Computed values

| Formula | Theory | Remark | Result |
|---|---|---|---|
| SnSe(010) (Cmcm) on top of PbZrO<sub>3</sub>(001) | r2SCAN+rVV10 | - | ideal work of separation 0.904 J/m^2; shortest interatomic distance across the interface 2.30 angstrom; potential step due to the interface dipole 0.596 eV |
| AlSb(110) on top of ZrCoBi(110) | r2SCAN+rVV10 | - | ideal work of separation 2.10 J/m^2; shortest interatomic distance across the interface 2.55 angstrom; potential step due to the interface dipole 0.206 eV |
| Zr<sub>5</sub>Ge<sub>3</sub>(0001) on top of La<sub>2</sub>GeI<sub>2</sub>(0001) | r2SCAN+rVV10 | this method failed a lab check: work of separation | ideal work of separation 1.10 J/m^2 |
| PtP<sub>2</sub>(110) on top of Bi<sub>2</sub>O<sub>2</sub>Se(103) | r2SCAN+rVV10 | - | ideal work of separation 1.30 J/m^2; shortest interatomic distance across the interface 1.60 angstrom; potential step due to the interface dipole 0.784 eV |
| Zn(0001) deposited on Ti-terminated Ti<sub>2</sub>AlC(0001) (211 MAX structure) | r2SCAN+rVV10 | - | ideal work of separation 3.57 J/m^2; interlayer distance at the interface 2.26 angstrom |
| TiAl(101) on top of Ca<sub>3</sub>SnO(110) | r2SCAN+rVV10 | this method failed a lab check: work of separation | ideal work of separation 1.24 J/m^2 |
| YOF(0001) on top of LiI(111) | r2SCAN+rVV10 | - | ideal work of separation 0.325 J/m^2; shortest interatomic distance across the interface 1.94 angstrom; potential step due to the interface dipole -0.610 eV |
| Sr(111) deposited on Al-terminated V<sub>2</sub>AlC(0001) (211 MAX structure) | r2SCAN+rVV10 | - | ideal work of separation 1.50 J/m^2; W<sub>ad</sub> (capped at 2γ_metal) 0.859 J/m^2; contact angle θ 0 °; interlayer distance at the interface 2.82 angstrom |